| formula | symmetry | system | method | remark | result |
|---|---|---|---|---|---|
| amorphous InGaZnO₄ generated with a cooling rate of 3 K/ps | - | Zn atom (bonded to 4 O; 3.10 Å from the defect) at interstitial H (charge +1; as a hydroxyl; nearest metals Zn at 2.5 Å, In at 2.6 Å, Ga at 2.9 Å, Zn at 2.9 Å and Zn at 3.1 Å) | DFT (r2SCAN) | not checked against measurements; a learned potential made the glass; includes a lasting rearrangement of the glass; without the cell's charged background, about 0.2 eV higher per unit of positive charge; with the core hole its sign may differ | initial-state ΔBE(Zn 1s) vs. the Zn mean in the defect-free film 0.03 eV; defect-induced initial-state shift in the Zn 1s binding energy of the same atom 0.12 eV |
| β-Si₃N₄(0001) with 6.0 OH/nm² and 6.0 NH/nm² | - | reaction N-H* + Mo(NMe2)4 → N-Mo(NMe2)3* + HNMe2 (Mo(NMe2)4 = tetrakis(dimethylamido)molybdenum), 1.50 nm² periodic slab, gas held at 10 Pa | transition-state theory on rev-vdW-DF2//r2SCAN+rVV10 | this method missed its lab check on sticking probabilities; a higher saddle may lie on the way; a structure isn't fully relaxed; an unconfirmed saddle; its electronic state is in doubt; other bonds change too; the product isn't quite the equation's; the slab has a lower form; with estimated vibrations | lg(r_net / s⁻¹) per site, competing pathways excluded, T = 150 °C -10.7; lg(r_net / s⁻¹) per site, competing pathways excluded, T = 250 °C -9.5; lg(r_net / s⁻¹) per site, competing pathways excluded, T = 350 °C -8.6; lg(r_net / s⁻¹) per site, competing pathways excluded, T = 450 °C -7.9 |
| hydroxyl-covered monoclinic HfO₂(-111) with OH densities of 2.3 nm⁻² (terminal) and 2.3 nm⁻² (bridging) | - | Cl atom (in Cl3MoO; bonded to Mo, and to Hf of the surface; Cl-Mo 2.47 Å, Cl-surface Hf 2.70 Å; one of 2 alike) of the adsorbed product of the step O-H* + MoOCl4 → O-MoOCl3* + HCl, surface coverage 0.76 nm⁻² | r2SCAN ΔSCF on r2SCAN+rVV10 geometries | its lab check passed, but had no case like this; the product may have lower forms | binding energy Eb of the chlorine 2p3/2 level with respect to the vacuum level of the surface without adsorbates (calibrated to one measured line) 203.98 eV |
| reaction 4 Zn(C2H5)2(g) + MoCl4(g) → Mo(s) + 4 Zn(C2H5)Cl(g) + 4 C2H4(g) + 2 H2(g) | - | - | rev-vdW-DF2 | this method missed its lab check, putting depositions too far uphill | electronic contribution to the reaction energy -0.07 eV; reaction free energy ΔG(T = 200 °C, pi = 1 bar for each gas) -3.77 eV; reaction free energy ΔG(T = 300 °C, pi = 1 bar for each gas) -4.42 eV; reaction free energy ΔG(T = 400 °C, pi = 1 bar for each gas) -5.07 eV |
| clean TiN(100) surface | - | ordered monolayer of the carboxylic acid C13H26O2 (R-COOH → RCOO* + ½ H2, R = dodecyl), coverage 3.74 molecules nm⁻², 1 per surface cell | BEEF-vdW on rev-vdW-DF2 geometries | not checked against measurements | energy of reaction per attached molecule starting from the unfunctionalised substrate and the gas (negative if downhill) -2.92 eV; WF of the uncoated surface 3.15 eV |
| gaseous WHF3⁺ | - | doublet, cation of: trifluorohydridotungsten | ωB97X-D3(BJ) | - | W Hirshfeld charge 1.17 e; H Hirshfeld charge 0.03 e; algebraically smallest Hirshfeld charge of an individual fluorine atom -0.08 e; maximum F partial atomic charge (Hirshfeld) -0.06 e; Hirshfeld ρs(W) 0.84; Hirshfeld ρs(H) 0.01 |
| the gas-phase reaction Mo(NMe2)5 → MoH(NMe2)4 + MeN=CH2 | - | - | ωB97M(2)//PBE0-D3(BJ) | not checked against measurements | 298 K reaction enthalpy 132.7 kJ mol⁻¹ |
| elementary step CH₂CHCO* + * → CH₂CCO* + H* on Rh(111) | - | - | harmonic transition-state theory on rev-vdW-DF2 | this method missed its lab check on barriers | log10 of the forward rate constant in s⁻¹ at 200 °C 6.4; log10 of the forward rate constant in s⁻¹ at 300 °C 7.7; log10 of the forward rate constant in s⁻¹ at 400 °C 8.7; common logarithm of the rate constant of the back reaction in s⁻¹ per site, at 300 °C and unit coverages 7.5 |
| BN | F-43m | P_B | r2SCAN with HSE06 band edges | a further charge may be stable | highest stable charge state 2 e; q_min (lowest stable charge state) 0.00 e |
| diamond cubic Si | - | Feᵢ–Hᵢ center, charge 0, spin 3/2, about Cs symmetry, nucleus: Si with 4 Si at 2.36 to 2.39 Å and 1 Fe at 2.88 Å, 2.88 Å from the atom with the most spin, mean of 2 alike | DD-PBE0 on HSE06 geometries | the isotropic part lacks core polarization | ²⁹Si Fermi contact term -9.38 MHz; A_dip(²⁹Si) (A∥ = A_iso + 2A_dip) -0.55 MHz |
| gas-phase ligand-exchange reaction SiBr₄ + Zn(C₂H₅)₂ → SiBr₃CH₂CH₃ + Zn(C₂H₅)Br | - | - | ωB97M-V//ωB97X-D3(BJ) | not checked against measurements | ΔHr(T = 298 K) -126.5 kJ mol⁻¹; ΔG of reaction at 100 °C and 1 bar -130.1 kJ mol⁻¹; ΔG of reaction at 200 °C and 1 bar -131.2 kJ mol⁻¹; ΔG of reaction at 300 °C and 1 bar -132.3 kJ mol⁻¹; ΔG of reaction at 400 °C and 1 bar -133.4 kJ mol⁻¹ |
| densified amorphous SiO2 | - | one H2 molecule | rev-vdW-DF2 on r2SCAN+rVV10 geometries | not checked against measurements; the glass is a bond-switching model | median of ETS − E_gas for permeation over 5 cells (TS: highest point of the easiest path through the glass, gas: free-gas reference state) 0.78 eV; median migration energy Em of 5 model cells (deepest site to the peak of the lowest-barrier path across the glass) 0.85 eV |
| porous OSG (SiCOH) network of composition Si₂₇C₁₈O₄₅H₅₄ with three Si atoms for every two methyl groups | - | reaction Si-O + H2 → Si-H + H-O of one molecule with one Si-O bond, for one representative 1.63 Å Si–O bond, attacked Si coordinated by 3 O and 1 C, leaving O by 2 Si, Si–O–Si angle 133° | r2SCAN+rVV10 | this method missed its lab check on reaction energies; the glass is a bond-switching model | ΔGr (T = 25 °C, pi = 1 bar for every gas) 1.81 eV; ΔGr (T = 400 °C, pi = 1 bar for every gas) 2.28 eV; ΔGr (T = 900 °C, pi = 1 bar for every gas) 2.91 eV |
| zinc-blende InAs | F-43m | Taᵢ | r2SCAN+rVV10 | - | net atomic charge of Ta from Bader analysis, defect charge state +4 1.35 e; net atomic charge of Ta from Bader analysis, defect charge state +3 1.25 e |
| bare Ru(0001) slab | - | reaction [C2H5O]* + Ru(chd)(CO)3 → [C2H5O]Ru(chd)(CO)2* + CO (Ru(chd)(CO)3 = tricarbonyl(1,3-cyclohexadiene)ruthenium) at a full inhibitor layer of ethanol (bound by EtOH → C2H5O* + ½ H2; 5.7 per nm²), 1.57 nm² periodic slab, gas held at 10 Pa | transition-state theory on optB88-vdW//r2SCAN+rVV10 | not checked against measurements; a spectator ligand has slipped on or left its metal; from a constrained structure, not a true saddle; the top may be a constrained point on the way into the layer; with estimated vibrations | lg(r_net / s⁻¹) per site, competing pathways excluded, T = 150 °C -27.6; lg(r_net / s⁻¹) per site, competing pathways excluded, T = 250 °C -23.0; lg(r_net / s⁻¹) per site, competing pathways excluded, T = 350 °C -19.8 |
| bare Cu(111) slab | - | bis(ethylcyclopentadienyl)ruthenium adsorbed on a full inhibitor layer of 1,3-dimethylimidazol-2-ylidene (bound by IMe → C5H7N2* + ½ H2; 3.4 per nm²), 1.48 nm² periodic slab, gas held at 10 Pa | transition-state theory on optB88-vdW//r2SCAN+rVV10 | not checked against measurements; with estimated vibrations | log₁₀ of the equilibrium fractional surface coverage of the undissociated molecule at 250 °C, reactions excluded -6.9 |
| interstitial O near the a-HfO₂/a-InGaZn₄O₇ interface | - | 3.3 Å into the amorphous InGaZn4O7 from interface 1, bonded to 1 O + 2 Zn at charge 0, bonded to 1 Hf + 3 Zn at charge -2 | hybrid DFT (HSE06) | one site in one model; a metastable level; the glass itself may hold the carrier; includes a wider rearrangement of the stack; the defect moves or rebonds away from this site; its depth differs with its charge; this method missed its lab check | (0/-1) charge transition level above the VBM of amorphous InGaZn₄O₇ 1.75 eV; depth of the (0/-1) defect level below the conduction band edge of amorphous InGaZn₄O₇ 0.73 eV; (0/-1) charge transition level above the VBM of amorphous HfO₂ 1.44 eV; depth of the (0/-1) defect level below the conduction band edge of amorphous HfO₂ 4.11 eV |
| interstitial H in amorphous In-Ga oxide (In:Ga = 3:1) | - | mean over sites | HSE06 (relaxed in HSE06) | a learned potential made the glass; not checked against measurements; leaves out levels buried in the valence band, so may be too shallow; some of its traps are shallow in r2SCAN, and may ionise in a larger cell | filled Kohn-Sham defect level relative to the conduction band minimum (charge -1, as a hydroxyl beside two trapped electrons) -0.84 eV |
| isolated system of one neutral sodium atom and one neutral thallium atom | - | lowest electronic state found, classical scattering, repulsive part of the potential, vs. center-of-mass energy | scalar-relativistic ωB97M-V | not checked against measurements | momentum-transfer cross section at 100 eV 3.94 Å²; momentum-transfer cross section at 300 eV 2.37 Å²; momentum-transfer cross section at 1000 eV 1.21 Å²; momentum-transfer cross section at 3000 eV 0.599 Å² |
| isolated system of one neutral boron atom and one neutral tin atom | - | most stable electronic state found, E = 0 for the dissociated atoms | scalar-relativistic ωB97M-V | not checked against measurements | pair potential V(r) at r = 0.9 Å 72.30 eV; pair potential V(r) at r = 1 Å 46.91 eV; pair potential V(r) at r = 1.1 Å 30.81 eV; pair potential V(r) at r = 1.2 Å 20.11 eV; pair potential V(r) at r = 1.3 Å 12.77 eV; pair potential V(r) at r = 1.4 Å 7.679 eV |
| bare (111) face of Pt | - | one impact of a neutral 4 eV Xe atom, incident angle 45° (0° = normal), undeflected path 1.08 Å from one Pt and 1.87 Å from a second, both in the top layer, sample at 0 K, depths referenced to the topmost host atom, negative outward | r2SCAN molecular dynamics | one trajectory, not a mean | projectile dNN (t = 1.3 fs) 4.47 Å; projectile dNN (t = 27.2 fs) 3.94 Å; projectile dNN (t = 53.6 fs) 3.42 Å; projectile dNN (t = 80.1 fs) 2.95 Å; projectile dNN (t = 107.4 fs) 2.59 Å; projectile dNN (t = 137.1 fs) 2.50 Å |
| near-interface O vacancy in HfO₂/GaN(0001) | - | GaN(0001)/a-HfO₂, Ga face, interface 1, 2.5 Å into a-HfO₂, site coordinated by 3 Hf | hybrid DFT (HSE06) | one site in one model; this method missed its lab check | 177Hf isotropic hyperfine interaction at the main spin-bearing atom, charge state +1 213.1 MHz |
| cubic SiP₂ | - | relaxed using the r2SCAN functional | r2SCAN + Boltzmann transport with a constant mean free path | this method missed its lab check; the mean Hall coefficient's sign depends on the scattering that is assumed; the bands' parts of the mean Hall coefficient nearly cancel, so unequal scattering could change even its sign | normal Hall coefficient at 295 K (low field, negative for n-type conduction) 6.27 ×10⁻¹⁰ m³/C |
| SiI⁻ + F dissociation channel of electron attachment to an isolated SiFI molecule | - | - | B2GP-PLYP-D3(BJ)//ωB97X-D3(BJ) | not checked against measurements | thermodynamic threshold energy at 0 K 4.63 eV |